Simulation summary

alpha-germanium, O(i)–O(i) complex, at the measured lattice, charge 0, Cs symmetry, local vibrational mode: the 3rd highest of 4, shared by the defect's O and O | PBEsol | harmonic vibrational frequency (64-site supercell, single k-point) 529 cm⁻¹
attack of HF2⁻, accompanied by NH4⁺, that cleaves the Sn–O bond of Sn(OH)3-OSn(OH)3 (a molecular model of SnO2) in water, pathway with the new ligand coordinating to the metal first, 3 additional explicit waters, preformed etchant complex at 1 mol/L | ωB97M-V/SMD//B3LYP-D4 (remark: this method missed its lab check; includes the metal's uptake of water; the metal may hold too few waters; forms with a further bridge, which can be much lower, were left out) | relative Gibbs energy of the post-reaction complex (25 °C, separated reactants as zero) -101.7 kJ mol⁻¹
a free-standing (100) film of 6 cation layers cut from monoclinic (P21/c) Hf0.5Zr0.5O2, Hf and Zr in alternate planes, with 4 H2O taken up on each face per 27 Å² cell | LDA on r2SCAN+rVV10 geometries (remark: not checked against measurements) | excess energy over the bulk monoclinic (P21/c) polymorph and free H2O molecules at 0 K -479.1 meV per cation
reaction TaCp(NH)(CO)* → TaCpN(CO)* + H* on N-terminated ε-TaN(10-11) | harmonic transition-state theory on optB88-vdW//rev-vdW-DF2 (remark: the same calculation in rev-vdW-DF2 missed its lab check on barriers) | log10 of the rate constant of the forward reaction in s⁻¹ at 200 °C 1.5 | log10 of the rate constant of the forward reaction in s⁻¹ at 300 °C 3.6 | log10 of the rate constant of the forward reaction in s⁻¹ at 400 °C 5.0 | log10(k_rev/s⁻¹) at 300 °C, per site at unit coverages -0.3
pseudomorphic Os/ML-WS2, where ML denotes a single layer of WS2 | PBEsol (remark: the same calculation in r2SCAN+rVV10 missed its lab check on wetting) | layer 1 addition energy per atom, relative to the equilibrium bulk metal (negative: wets) 3.98 eV | incremental formation energy per atom of layer 2 vs. unstrained bulk metal 0.49 eV | incremental formation energy per atom of layer 3 vs. unstrained bulk metal 0.85 eV | areal energy cost of depositing the first monolayer from the bulk metal (negative if favorable) 7.44 J/m² | first-layer binding energy per atom with respect to isolated gas-phase atoms (positive if bound) 5.48 eV
interstitial hydrogen near the interface between amorphous HfO2 and the underlying amorphous InGaZnO4, site in a-HfO2 at 3.3 Å from interface no. 2, bound to 1 O in the +1 state and to 1 Hf plus 1 In in the -1 state | HSE06 (remark: one site in one model; its depth differs with its charge) | total spin magnetisation in charge state -1 0.00 Bohr magnetons | minimum bond length at the H atom (H–In bond), charge state -1 1.723 Å | IAO charge of the H atom, charge state -1 -0.17 e
tetragonal polymorph of HfO2 (P42/nmc) with cerium replacing 12.5% of the host cations, no applied stress, one SQS realization with cell contents Hf28Ce4O64 | HSE06 on r2SCAN+rVV10 geometries (remark: not checked against measurements; the tetragonal cell is distorted, and is tetragonal only on average) | ΔE_HOMO relative to the polar Pca2_1 phase, aligned at the anions -0.03 eV | conduction-band-minimum shift from the polar Pca21 phase's value, anion-aligned -0.11 eV
the gas-phase dissociation SiH2ClBr → SiH2Cl + Br | PBE0-D3(BJ)//ωB97X-D3(BJ) (remark: not checked against measurements) | bond dissociation energy at 0 K 3.91 eV